First-principles data

We ran DFT-PBEsol on NbAs2(110) (I4/mmm) (4.8 Å film) and found that its density of states within about 0.2 eV of the Fermi level is 0.695 states/eV per atom. We ran DFT-PBEsol on the (010) surface of ZrP2 (Pnma) (7.0 Å film) and found that its density of states within about 0.2 eV of the Fermi level is 0.307 states/eV per atom. We ran DFT-PBEsol on the (100) surface of gamma-TiCu (P4/nmm) (9.4 Å film) and found that its density of states within about 0.2 eV of the Fermi level is 0.825 states/eV per atom. When Ag2CuSn(010) (P21/m) (9.1 Å film) is calculated with DFT-PBE, the density of states within about 0.2 eV of the Fermi level is 0.260 states/eV per atom. When CoNiAl2(001) (P21) (13.7 Å film) is calculated with DFT-PBEsol, the density of states within about 0.2 eV of the Fermi level is 0.686 states/eV per atom. When MnP-type PdSi(001) (6.2 Å film) is calculated with WC, the density of states within about 0.2 eV of the Fermi level is 0.455 states/eV per atom. We ran DFT-PBEsol on the (001) surface of RhSi (P21/c) (5.1 Å film) and found that its density of states within about 0.2 eV of the Fermi level is 0.454 states/eV per atom. When the (010) surface of HfTiN2 (Pmmn) (8.8 Å film) is calculated with DFT-PBE, the density of states within about 0.2 eV of the Fermi level is 0.444 states/eV per atom. We ran DFT-PBEsol on ZrCrCN(11-20) (P3m1) (4.5 Å film) and found that its density of states within about 0.2 eV of the Fermi level is 0.603 states/eV per atom, its spin polarisation near the Fermi level is 18.11 % and its largest spin moment on one atom is 1.353 μB. We ran DFT-PBE on the (110) surface of HfTiSi4 (F222) (4.2 Å film) and found that its density of states within about 0.2 eV of the Fermi level is 0.462 states/eV per atom. We ran DFT-PBEsol on TaMoN2 (P-3m1) and found that its density of states within about 0.2 eV of the Fermi level is 0.383 states/eV per atom and its mean Fermi velocity is 6.307 10⁵ m/s. We ran WC on an atomically thin sheet of 1T-TaS2 (4 layers) and found that its density of states within about 0.2 eV of the Fermi level is 0.485 states/eV per atom. We ran DFT-PBE on PdNiSi2(010) (Pmc21) (5.9 Å film) and found that its density of states within about 0.2 eV of the Fermi level is 0.571 states/eV per atom. We ran DFT-PBEsol on the (010) surface of Ti2HfCN2 (Imm2) (6.5 Å film) and found that its density of states within about 0.2 eV of the Fermi level is 0.347 states/eV per atom. We ran DFT-PBE on TiTa(100) (Cmmm) (4.9 Å film) and found that its density of states within about 0.2 eV of the Fermi level is 1.364 states/eV per atom. We ran DFT-PBEsol on Ti4CN (I-4m2) and found that its density of states within about 0.2 eV of the Fermi level is 0.522 states/eV per atom. When the (010) surface of marcasite FeTe2 (Pnnm) (9.4 Å film) is calculated with DFT-PBE (remark: doubtful), the density of states within about 0.2 eV of the Fermi level is 0.907 states/eV per atom. We ran DFT-PBE on ordered IrPdGe0.5Si0.5(11-20) (P3m1) (6.2 Å film) and found that its density of states within about 0.2 eV of the Fermi level is 0.521 states/eV per atom. When the (001) surface of Pt (Fm-3m) (9.8 Å film) is calculated with RPBE, the density of states within about 0.2 eV of the Fermi level is 1.743 states/eV per atom. When a (001)-oriented film of MoGe2 (about 12 Å thick, with Al for the outermost Ge) is calculated with DFT-r2SCAN, the density of states within about 0.2 eV of the Fermi level is 0.745 states/eV per atom. We ran DFT-PBE on CaZn2Sb2 (P-3m1) and found that its density of states within about 0.2 eV of the Fermi level is 0.043 states/eV per atom. We ran DFT-PBE on the (100) surface of D022 NbAl3 (I4/mmm) (3.8 Å film) and found that its density of states within about 0.2 eV of the Fermi level is 0.964 states/eV per atom. We ran WC on the (11-20) surface of CoAg (R-3m) (6.8 Å film) and found that its density of states within about 0.2 eV of the Fermi level is 1.117 states/eV per atom, its spin polarisation near the Fermi level is -72.02 % and its largest spin moment on one atom is 1.922 μB. We ran r2SCAN+rVV10 on an atomically thin sheet of MnFePBr (Pmm2) (4 layers) and found that its density of states within about 0.2 eV of the Fermi level is 0.704 states/eV per atom, its spin polarisation near the Fermi level is -21.22 % and its largest spin moment on one atom is 3.251 μB.